DFT results

[DFT (PBEsol)] MnFe₃CoPd₂Ni (space group C2/m, monoclinic): total magnetic moment per atom = 1.77 μ_B/atom
[rVV10] HfVS2Se2 (space group C2/m): total magnetic moment per atom = 0.17 μ_B/atom
[optPBE-vdW] Zr2TiCo6P6 (space group Fmmm): total magnetic moment per atom = 0.21 μ_B/atom
[HSE06 hybrid DFT] Rh₃NiGa₂ (space group P4/mmm, tetragonal): total magnetic moment per atom = 0.33 μ_B/atom